DFT results

SrAlSn (No. 194) | LAK (remark: doubtful: it includes the strain energy of another functional's geometry) | formation energy: -0.4 eV/atom
In5GaP2As4 (Pm) | PBE+D3 (remark: doubtful: it includes the strain energy of another functional's geometry) | formation energy: -0.3 eV/atom